DFT results

1. PbSnTe2 (#123), +1.6% [001] uniaxial strain: WC energy relative to the unstrained cell 2.957 meV/atom, uniaxial stress, positive in tension 1.901 GPa
2. 4H-Ge (P63/mmc), +1.5% biaxial strain in the (0001) plane: GFN1-xTB (tight binding) energy relative to the unstrained cell 4.593 meV/atom, mean in-plane stress, positive in tension 1.933 GPa
3. MgZnSSe (P3m1), +3% biaxial strain in the (0001) plane, other dimensions held: PBE energy relative to the unstrained cell 14.60 meV/atom, mean in-plane stress, positive in tension 3.238 GPa
4. MgGeN2 (#156), +0.8% [0001] uniaxial strain: PBE energy relative to the unstrained cell 0.498 meV/atom, uniaxial stress, positive in tension 1.923 GPa
5. NaLiTa2O6 (#155), +1.5% [1-100] uniaxial strain: PET-OMat-S (machine-learned potential) energy relative to the unstrained cell 1.723 meV/atom, uniaxial stress, positive in tension 3.167 GPa
6. In6TeSSe4, free-standing 2D crystal, +1.6% in-plane uniaxial strain perpendicular to the shortest lattice vector: r²SCAN energy relative to the unstrained cell 1.409 meV/atom, uniaxial stress, positive in tension 0.818 N/m
7. LaYO3 (#156), -0.75% [1-100] uniaxial strain: PBE energy relative to the unstrained cell 0.076 meV/atom, uniaxial stress, positive in tension -0.243 GPa
8. Sc4AlInN6 (#12), -0.5% [010] uniaxial strain: PBEsol energy relative to the unstrained cell 0.345 meV/atom, uniaxial stress, positive in tension -1.833 GPa
9. InAlN2 (P3m1), +1.5% biaxial strain in the (0001) plane: LDA energy relative to the unstrained cell 5.656 meV/atom, mean in-plane stress, positive in tension 4.759 GPa
10. rutile TiO2, (001) biaxial strain, ε∥ = +1%, ε⊥ = 0: r²SCAN energy relative to the unstrained cell 3.062 meV/atom, mean in-plane stress, positive in tension 4.586 GPa
11. GeSi3 (#12), +1.5% strain along the [100] axis, no transverse cell relaxation: PBE energy relative to the unstrained cell 2.525 meV/atom, uniaxial stress, positive in tension 2.524 GPa
12. Mo2Se3Te (#156), -3% biaxial strain parallel to (0001): MACE-MPA-0+D3(BJ) (machine-learned potential) energy relative to the unstrained cell 21.13 meV/atom, mean in-plane stress, positive in tension -5.694 GPa
13. HfTiO4 (#11), -2.4% biaxial strain parallel to (010): PBE energy relative to the unstrained cell 11.24 meV/atom, mean in-plane stress, positive in tension -6.133 GPa
14. wurtzite HgTe, -1.2% biaxial strain parallel to (11-20): PBE energy relative to the unstrained cell 1.745 meV/atom, mean in-plane stress, positive in tension -0.639 GPa
15. CdHgTe2 (#156), -3% [11-20] uniaxial strain: Stillinger-Weber (force field) energy relative to the unstrained cell 4.638 meV/atom, uniaxial stress, positive in tension -1.500 GPa
16. PtPdSi2 (#11), (001) biaxial strain, ε∥ = -3%, ε⊥ = 0: PBEsol (remark: doubtful) energy relative to the unstrained cell 36.38 meV/atom
17. FeSbO4 (#22), +1.6% biaxial strain parallel to (100): CHGNet 0.3.0 (machine-learned potential) energy relative to the unstrained cell 4.059 meV/atom, mean in-plane stress, positive in tension 3.020 GPa
18. InAlP2 (P-4m2), -1% biaxial strain in the (001) plane: PBEsol energy relative to the unstrained cell 1.548 meV/atom, mean in-plane stress, positive in tension -1.088 GPa
19. Ga4PAsSb2 (P1), +0.75% uniaxial strain along [100]: PET-OMat-S (machine-learned potential) energy relative to the unstrained cell 0.408 meV/atom, uniaxial stress, positive in tension 0.661 GPa
20. T1-phase NaNbO3 (Cmcm), -4.5% biaxial strain in the (001) plane, other dimensions held: PET-MAD-S 1.6 (machine-learned potential) energy relative to the unstrained cell 53.23 meV/atom, mean in-plane stress, positive in tension -18.25 GPa
21. HfSnS2Se2 (P2/m), +1% biaxial strain in the (100) plane, other dimensions held: RPBE (remark: doubtful: it includes the strain energy of another functional's geometry) energy relative to the unstrained cell -8.398 meV/atom
22. Mo7W (Im-3m), -3% uniaxial strain along [001]: EAM (force field) energy relative to the unstrained cell 16.73 meV/atom, uniaxial stress, positive in tension -11.15 GPa
23. Ge5Sn (#10), +2.4% biaxial strain parallel to (001): GFN1-xTB (tight binding) energy relative to the unstrained cell 10.19 meV/atom, mean in-plane stress, positive in tension 2.680 GPa
24. Ti2VMoN4 (#8), +1.2% biaxial strain parallel to (010): GFN1-xTB (tight binding) energy relative to the unstrained cell 3.531 meV/atom, mean in-plane stress, positive in tension 4.094 GPa
25. SrPbSiGeO6 (#47), +3% biaxial strain parallel to (001): PBE+D3(BJ) energy relative to the unstrained cell 23.78 meV/atom, mean in-plane stress, positive in tension 10.95 GPa
26. TiVO4 (#119), +3.6% biaxial strain parallel to (001): PET-OMat-S (machine-learned potential) energy relative to the unstrained cell 21.26 meV/atom, mean in-plane stress, positive in tension 7.561 GPa
27. Sn3Ge3Si4 (Imm2), -0.75% uniaxial strain along [010]: SevenNet-0 (machine-learned potential) energy relative to the unstrained cell 0.210 meV/atom, uniaxial stress, positive in tension -0.372 GPa
28. hcp Li, (11-20) biaxial strain, ε∥ = +3.6%, ε⊥ = 0: MEAM (force field) energy relative to the unstrained cell 4.858 meV/atom, mean in-plane stress, positive in tension 0.957 GPa
29. Ge3SiO8 (R-3), -2% biaxial strain in the (10-10) plane: PET-MAD-S 1.6 (machine-learned potential) energy relative to the unstrained cell 13.20 meV/atom, mean in-plane stress, positive in tension -13.27 GPa
30. LaCo2As2 (#139), -1.5% biaxial strain parallel to (001): LDA (remark: doubtful: it includes the strain energy of another functional's geometry) energy relative to the unstrained cell -3.207 meV/atom
31. HfZrTi2NbN5 (#44), +2% [010] uniaxial strain: PET-OMAD-S (machine-learned potential) energy relative to the unstrained cell 6.548 meV/atom, uniaxial stress, positive in tension 9.482 GPa
32. CdZnS2 (#156), -1.2% [0001] uniaxial strain: PBE energy relative to the unstrained cell 1.019 meV/atom, uniaxial stress, positive in tension -1.094 GPa